Within ωB97M-V//r2SCAN+rVV10, the reaction O-H* + Si2Cl6 → O-SiCl3* + SiHCl3 on a-SiO$_2$ with a surface OH coverage of 4.1 per nm² (1.45 nm² cell) (remark: r2SCAN+rVV10 missed its lab check on barriers; a lower path may exist; one patch of a glass that a learned potential made; the slab has a lower form) is found to have an activation barrier from the adsorbed state of 1.78 eV and a ΔE$_{TS}$ (vs. separated reactants) of 0.94 eV.